Compound & Symmetry & Method & Polycrystalline P-wave velocity V$_P$ [km/s] & Shear-wave speed in the polycrystal [km/s] & Elastic Debye temperature [K] \\
\hline
ZnBeTe$_2$ & I-42d & r2SCAN, from the elastic constants & 4.27 & 2.47 & 275 \\
Zn4SeS3 & R3m & r2SCAN, from the elastic constants & 5.19 & 2.77 & 333 \\
Li$_2$CdSnS$_4$ & Pmn2$_1$ & r2SCAN+rVV10, from the elastic constants & 4.27 & 2.15 & 253 \\
BaMnTeO$_6$ & P312 & r2SCAN, from the elastic constants & 5.65 & 3.00 & 400 \\